Computed values

rhombohedral ordered LaIn0.25Al0.75 (R-3m, No. 166) / r²SCAN / K0 52 GPa
monoclinic Ag2BiAsTe4 (P2/m, No. 10) / r2SCAN+rVV10 / Ag–Te nearest-neighbor distance 2.92 Å / As–Te nearest-neighbor distance 2.97 Å / Bi–Te nearest-neighbor distance 3.09 Å
C9H10CeNO12 (P-1) / r2SCAN+rVV10 / magnetization M 0.0 μB per atom
cubic Lu4Ru7Ge6 (Im-3m, No. 229) / r²SCAN / volume-normalised absorption cross-section of a small spherical particle in water over 400–700 nm 12 μm²/μm³ / volume-normalised absorption cross-section of a small spherical particle in water over 700–1350 nm 4.6 μm²/μm³